PbO (100) in P212121, #19, 7.9 Å slab
functional: DFT-HSE06
average nearest-neighbor distance ⟨dNN⟩: 2.211 Å
z_max − z_min of the slab's atomic positions: 4.729 Å
shortest interatomic distance: 2.169 Å